Q: What does r2SCAN give for Bi on In's site in InAl3P4 [P-43m] (an ordered alloy)?
A: The distance from the Bi atom to its nearest neighbour, P (charge +1) is 2.68 Å, the displacement of the Bi atom from the lattice site (charge +1) is 0.01 Å, the distance from the Bi atom to its nearest neighbour, P (charge 0) is 2.73 Å and the displacement of the Bi atom from the lattice site (charge 0) is 0.01 Å.